compound	system	functional	magnetic moment within the fragment of 1 Ru and 1 Cl's atomic spheres (at 153.76 fs) [μB]	magnetic moment within the fragment of 1 Ru and 1 Cl's atomic spheres (at 198.42 fs) [μB]	magnetic moment within the fragment of 1 Ru and 1 Cl's atomic spheres (at 256.47 fs) [μB]
(0001)-oriented ruthenium with 5.3 × 10¹⁴ chlorine atoms/cm² added to its bare surface	recoil ejection of RuCl from the surface, kick along the outward normal to the group fragment of 1 Ru and 1 Cl as a whole with ligands that it shared with its neighbours, which has 9 Ru-Ru and 2 Cl-Ru bonds to the surface and whose Ru lies 1.96 Å below the highest atom, 0.76 nm² cell at 0 K, one trajectory after a recoil of 9.321 eV	r2SCAN molecular dynamics	3.17	3.14	3.00